First-principles data

Formula & Case & Theory & Remark & Δφ$_{Bn}$ on switching P from pointing toward the electrode to pointing away from it [eV] \\
\hline
shorted FeCAP made of (001)-oriented Pca21 Hf$_{0.5}$Zr$_{0.5}$O$_2$ and (111)-oriented, nitrogen-terminated TiN electrodes & 8 cation planes thick, ordered alloy, rock-salt TiN strained to fit the film, abrupt single-domain model, polarization counted from cubic fluorite, with 1/2 O added and 1/2 H added for each outermost cation at its top interface, at the top electrode & RPBE on r2SCAN+rVV10 geometries & the same calculation in r2SCAN+rVV10 missed its lab check; an electrode reconstructed; includes any change in the interface's bonding & 0.81 \\
a shorted capacitor of wurtzite ZnO (0001) between C-ended TaC(111) electrodes & 8 cation planes thick, rock-salt TaC strained to fit the film, abrupt single-domain model & RPBE on r2SCAN+rVV10 geometries & the same calculation in r2SCAN+rVV10 missed its lab check; carriers spilled into the film in r2SCAN+rVV10, so barriers and fields reflect a pinned band edge, not the interface; includes any change in the interface's bonding & -1.65 \\